| Formula | Symmetry | Case | Functional | Remark | Result | measured |
|---|---|---|---|---|---|---|
| orthorhombic ordered CsCl0.25Br0.75 | Cmmm | -1.5% biaxial strain parallel to (001), zero out-of-plane strain | PBE+D4 | doubtful | directionally averaged hole effective mass (harmonic mean) 1.562 m_e | - |
| trigonal Pb6SeTe5 | P-3m1 | ε_[11-20] = -2%, uniaxial | DFT (PBEsol) | doubtful | directionally averaged hole effective mass (harmonic mean) 0.101 m_e | - |
| hexagonal HfSiC2 | P63mc | - | DFT (PBE) | - | directionally averaged hole effective mass (harmonic mean) 0.438 m_e; polycrystalline shear modulus in the Voigt-Reuss-Hill approximation 56.81 GPa; Hill-averaged Young's modulus 152.6 GPa; C11 274.4 GPa; C12 90.87 GPa | - |
| monoclinic ordered Al0.5Ga0.5P0.75As0.25 | Pm | under uniaxial strain of +1.6% in the [100] direction, other dimensions fixed | DFT (PBE) | - | directionally averaged hole effective mass (harmonic mean) 0.278 m_e; strain energy per atom 2.792 meV/atom; σ (uniaxial, tension positive) 2.512 GPa | - |
| monoclinic gold indium chloride AuInCl4 | C2/m | - | LDA (VWN) | doubtful | directionally averaged hole effective mass (harmonic mean) 3.278 m_e | - |
| trigonal Mg2HgSTe2 | P3m1 | - | RPBE | - | directionally averaged hole effective mass (harmonic mean) 0.217 m_e | - |
| tetragonal cadmium tin oxide CdSn5O6 | P4mm | - | DFT-LDA | doubtful: the gap is so narrow that the bands may be inverted | directionally averaged hole effective mass (harmonic mean) 1.439 m_e | - |
| NaMgLaMoO6 | F-43m | - | revTPSS | doubtful | directionally averaged hole effective mass (harmonic mean) 1.522 m_e | - |
| rhombohedral ordered Ti0.5Hf0.5C | R3m | - | TPSS | doubtful | directionally averaged hole effective mass (harmonic mean) 0.776 m_e | - |
| monoclinic Ge2SnN4 | Cc | - | DFT (PBEsol) | doubtful | directionally averaged hole effective mass (harmonic mean) 1.472 m_e | - |
| Mg2ScGa3O8 | Cm | +1.5% biaxial strain in the (001) plane | DFT (PBE) | doubtful | directionally averaged hole effective mass (harmonic mean) 1.102 m_e | - |
| orthorhombic PbGeSSe | Pmn21 | sheared by +3% between the [001] and [100] axes | DFT (PBE) | - | directionally averaged hole effective mass (harmonic mean) 0.492 m_e | - |
| tetragonal strontium hafnium tin oxide Sr3Hf2SnO9 | P4/mmm | - | RPBE | - | directionally averaged hole effective mass (harmonic mean) 1.387 m_e | - |
| triclinic rubidium silver indium bromide RbAgIn2Br8 | P-1 | pressure: 2 GPa | DFT (r2SCAN) | doubtful | directionally averaged hole effective mass (harmonic mean) 1.998 m_e | - |
| rhombohedral GaBN2 | R3m | - | MS2 | - | directionally averaged hole effective mass (harmonic mean) 0.549 m_e | - |
| orthorhombic ordered Na0.5Li0.5C | Imm2 | (010) biaxial strain, ε = +1% | PBE+D4 | - | directionally averaged hole effective mass (harmonic mean) 1.710 m_e; strain energy per atom 0.474 meV/atom; average in-plane stress (tensile positive) 0.490 GPa | - |
| trigonal ordered AlP0.5As0.5 | P3m1 | (11-20) biaxial strain, ε = -3% | PBE+D3 | - | directionally averaged hole effective mass (harmonic mean) 0.373 m_e; strain energy per atom 19.48 meV/atom; average in-plane stress (tensile positive) -4.731 GPa | - |
| tetragonal ordered Rb1.5K1.5AgO | P-4m2 | - | DFT (r2SCAN) | doubtful | directionally averaged hole effective mass (harmonic mean) 1.336 m_e | - |
| Ga2AlPAs2 | Imm2 | -0.5% biaxial strain in the (001) plane | DFT (PBE) | - | directionally averaged hole effective mass (harmonic mean) 0.167 m_e; strain energy per atom 0.463 meV/atom; average in-plane stress (tensile positive) -0.583 GPa | - |
| tetragonal potassium lanthanum tin oxide KLaSn2O6 | P4/mmm | - | LAK | doubtful | directionally averaged hole effective mass (harmonic mean) 1.918 m_e | - |
| tetragonal ordered Ge0.5Si2.5N4 | I-4 | (001) biaxial strain, ε = +3% | PBE+D3 | doubtful | directionally averaged hole effective mass (harmonic mean) 1.435 m_e | - |
| tetragonal sodium bismuth titanium oxide NaBiTi2O6 | P4mm | +1.5% biaxial strain parallel to (001), zero out-of-plane strain | DFT-LDA | doubtful | directionally averaged hole effective mass (harmonic mean) 1.586 m_e | - |
| orthorhombic barium tin titanium oxide Ba2SnTiO6 | Amm2 | ε_[001] = +1.5%, uniaxial | DFT (r2SCAN) | doubtful | directionally averaged hole effective mass (harmonic mean) 1.186 m_e | - |
| tetragonal AlB3N4 | P-4m2 | (110) biaxial strain, ε = -3% | DFT-LDA | - | directionally averaged hole effective mass (harmonic mean) 0.823 m_e; strain energy per atom 27.75 meV/atom; average in-plane stress (tensile positive) -22.47 GPa | - |
| tetragonal PbZrO2Se | P4mm | - | AM05 | doubtful | directionally averaged hole effective mass (harmonic mean) 0.626 m_e | - |
| hexagonal indium aluminum oxide InAlO3 | P63/mmc | - | DFT (r2SCAN) | - | directionally averaged hole effective mass (harmonic mean) 1.488 m_e | - |
| rhombohedral zinc hafnium lead oxide Zn2HfPbO6 | R3 | - | revPBE | doubtful | directionally averaged hole effective mass (harmonic mean) 3.186 m_e | - |
| tetragonal strontium lead titanium oxide Sr2PbTiO6 | P4mm | - | DFT (PBE) | - | directionally averaged hole effective mass (harmonic mean) 1.566 m_e | - |
| monoclinic ordered In0.5Al1.5O3 | Cm | +1% biaxial strain parallel to (001), zero out-of-plane strain | PW91 | - | directionally averaged hole effective mass (harmonic mean) 3.402 m_e | - |
| tetragonal RbSnBr2I | P4/mmm | - | MS2 | - | directionally averaged hole effective mass (harmonic mean) 0.049 m_e | - |
| trigonal Ba3SeTe2 | P3m1 | P3m1 atomic arrangement with 31% mixed pairs | GLLB-SC | - | directionally averaged hole effective mass (harmonic mean) 0.799 m_e | - |
| 3R-MoSe2 | R3m | +1.5% biaxial strain parallel to (0001), zero out-of-plane strain | GFN1-xTB (tight binding) | doubtful: it relaxed to a cell whose proportions differ from the given one's by over 8% | directionally averaged hole effective mass (harmonic mean) 1.304 m_e; strain energy per atom 4.450 meV/atom; average in-plane stress (tensile positive) 2.278 GPa | MoSe2 (phase not stated): hole mass 0.67 m_e (monolayer, spin-resolved, lighter of two spin-split valence bands) |